C2SiTi3 (P63/mmc, hexagonal), Nb(Si), substitution level 1/8
functional: r2SCAN
lattice constant a: 3.060 Å
lattice constant c: 17.89 Å
mean distance from the doped site to its 6 nearest neighbours: 2.785 Å
change in volume per atom: 0.724 %